Simulation summary

Compound	Case	Theory	Remark	Result
clean (0001) facet of Ru	reaction [C2H3O2]* + Ru(dmpd)2 → dmpd* + [C2H3O2]Ru(dmpd)* (Ru(dmpd)2 = bis(2,4-dimethylpentadienyl)ruthenium) at a full inhibitor layer of acetic acid (bound by AcOH → C2H3O2* + ½ H2; 7.6 per nm²), less one molecule per cell,, 1.57 nm² supercell	optB88-vdW//r2SCAN+rVV10	not checked against measurements; from a constrained structure, not a true saddle	apparent activation energy relative to the separated reactants 4.76 eV; activation barrier relative to the adsorbed state 5.51 eV
amorphous Al<sub>2</sub>O<sub>3</sub> surface bearing 7.2 OH groups per nm²	reaction [C6H6N]* + WCl5 → Cl* + [C6H6N]WCl4 at a full inhibitor layer of aniline (bound by aniline + OH* → C6H6N* + H2O; 4.5 per nm²), 1.11 nm² supercell	optB88-vdW//r2SCAN+rVV10	not checked against measurements; one patch of a glass that a learned potential made; the slab has a lower form; the top may be a constrained point on the way into the layer	apparent activation energy relative to the separated reactants 1.91 eV; activation barrier relative to the adsorbed state 2.50 eV
clean (110) facet of W	reaction [C5H7O2]* + HfCp(OMe)3 → OMe* + [C5H7O2]Hf(C5H5)(OMe)2* (HfCp(OMe)3 = (cyclopentadienyl)trimethoxohafnium) at a full inhibitor layer of acetylacetone (enol) (bound by Hacac → C5H7O2* + ½ H2; 2.7 per nm²), 1.48 nm² supercell	rev-vdW-DF2//r2SCAN+rVV10	not checked against measurements	apparent activation energy relative to the separated reactants 1.88 eV; activation barrier relative to the adsorbed state 2.42 eV; reaction energy with the products still adsorbed, referenced to the separated reactants 0.85 eV
amorphous HfO<sub>2</sub> surface bearing 6.7 OH groups per nm²	reaction Hf(NMe2)4 → HfC8H24N4(H)* (in which the surface's O-H bond parts, with what it took from the surface in brackets; Hf(NMe2)4 = tetrakis(dimethylamido)hafnium) at a full inhibitor layer of butylphosphonic acid (bound by BuPO3H2 + OH* → PC4H10O3* + H2O; 3.3 per nm²), less one molecule per cell,, 1.19 nm² supercell	ωB97M-V//r2SCAN+rVV10	not checked against measurements; from a constrained structure, not a true saddle; one patch of a glass that a learned potential made	apparent activation energy relative to the separated reactants -1.14 eV; increase in TS energy caused by the inhibitor, relative to the uninhibited surface, each at its best site 1.50 eV
amorphous SiO2	reaction Si-O + CH3OH → Si-OCH3 + H-O of one molecule with one Si-O bond, at one 1.64 Å bond picked for a low transition state, with the attacked Si bonded to 4 O, and the leaving O to 2 Si at an angle of 128° to the bond	rev-vdW-DF2 on r2SCAN+rVV10 geometries	barely checked against measurements; a learned potential made the glass; probably about 0.2 eV too low, to judge by coupled cluster on molecules	transition state energy E<sub>TS</sub> (referenced to the free gas and pristine glass) 0.26 eV; E<sub>a</sub> (from the molecule's lowest state next to the bond) 0.44 eV
amorphous Si3N4 with 4.3 NH2 and 4.3 NH per nm²	reaction N-H* + Hf(MeCp)2Me(OMe) → N-Hf(MeCp)2(OMe)* + CH4 (Hf(MeCp)2Me(OMe) = methoxo(methyl)bis(methylcyclopentadienyl)hafnium) at a full inhibitor layer of acetylacetone (enol) (bound by Hacac + NH2* → C5H7O2* + NH3; 3.4 per nm²), 1.16 nm² cell	optB88-vdW//r2SCAN+rVV10	not checked against measurements; from a constrained structure, not a true saddle; its edge-sharing tetrahedra may be unusually reactive; one patch of a glass that a learned potential made; the slab has a lower form	apparent activation energy relative to the separated reactants 6.78 eV; activation barrier relative to the adsorbed state 7.79 eV; increase in TS energy caused by the inhibitor, relative to the uninhibited surface, each at its best site 6.93 eV
organosilicate glass (SiCOH) with CH2 as a quarter of its bridges (modelled as Si32C16O48H32)	reaction Si-C + NH3 → Si-NH2 + H-C of one molecule with one Si-C bond, at one 1.86 Å bond picked for a low transition state, with the attacked Si bonded to 2 O and 2 C, and the leaving C to 2 H and 2 Si at angles of 105°, 106° and 126° to the bond	r2SCAN on r2SCAN+rVV10 geometries	barely checked against measurements; the glass is a bond-switching model; probably about 0.2 eV too low, to judge by coupled cluster on molecules	transition state energy E<sub>TS</sub> (referenced to the free gas and pristine glass) 1.86 eV; E<sub>a</sub> (from the molecule's lowest state next to the bond) 2.06 eV
clean TiN(100) surface	reaction [C6H3N3]H* + RuO4 → [C6H3N3]ORuO2(OH)* at a full inhibitor layer of benzotriazole (bound by benzotriazole → C6H4N3* + ½ H2; 5.0 per nm²), less one molecule per cell,, 1.78 nm² supercell	rev-vdW-DF2//r2SCAN+rVV10	not checked against measurements	apparent activation energy relative to the separated reactants 0.33 eV; reaction energy with the products still adsorbed, referenced to the separated reactants -1.24 eV
bare C54-TiSi2(001)	reaction HfCl4 → HfCl3* + Cl* at a full inhibitor layer of acetylacetone (enol) (bound by Hacac → C5H7O2* + H*; 2.6 per nm²), 1.57 nm² cell	optB88-vdW//r2SCAN+rVV10	not checked against measurements; an unconfirmed saddle; other bonds change too; the inhibitors move aside, over an unknown barrier; the slab has a lower form	apparent activation energy relative to the separated reactants 0.54 eV; activation barrier relative to the adsorbed state 1.08 eV; increase in TS energy caused by the inhibitor, relative to the uninhibited surface, each at its best site 3.76 eV
bare Cu(111)	reaction Hf(NEtMe)4 → C12H31HfN4* + H* (by C-H scission; Hf(NEtMe)4 = tetrakis(ethylmethylamido)hafnium) at a full inhibitor layer of 3-hexyne (bound by hexyne → C6H9* + ½ H2; 2.7 per nm²), less one molecule per cell,, 1.48 nm² cell	optB88-vdW//r2SCAN+rVV10	not checked against measurements; the inhibitors move aside, over an unknown barrier	apparent activation energy relative to the separated reactants 0.04 eV; activation barrier relative to the adsorbed state 1.35 eV; increase in TS energy caused by the inhibitor, relative to the uninhibited surface, each at its best site 0.96 eV
native oxide of Co metal (wurtzite CoO(0001) model, 5.7 bridging OH groups per nm²)	reaction MoCl5 → MoCl4* + Cl* at a full inhibitor layer of acetic acid (bound by AcOH + OH* → C2H3O2* + H2O; 5.7 per nm²), 1.40 nm² supercell	rev-vdW-DF2//r2SCAN+rVV10	not checked against measurements; a higher saddle may lie on the way; from a constrained structure, not a true saddle; its electronic state is in doubt; the constraint may raise the top; this method nearly closes the oxide's gap	apparent activation energy relative to the separated reactants 1.98 eV; increase in TS energy caused by the inhibitor, relative to the uninhibited surface, each at its best site 5.70 eV
amorphous TiO2 with 4.1 OH per nm²	reaction O-H* + Ru(tmm)(CO)3 → O-Ru(CO)3(tmm·H)* (Ru(tmm)(CO)3 = tricarbonyl(trimethylenemethane)ruthenium) at a full inhibitor layer of aniline (bound by aniline + OH* → C6H6N* + H2O; 2.7 per nm²), 1.46 nm² cell	r2SCAN+rVV10	not checked against measurements; an unconfirmed saddle; one patch of a glass that a learned potential made	apparent activation energy relative to the separated reactants 0.73 eV; activation barrier relative to the adsorbed state 1.65 eV; increase in TS energy caused by the inhibitor, relative to the uninhibited surface, each at its best site 0.44 eV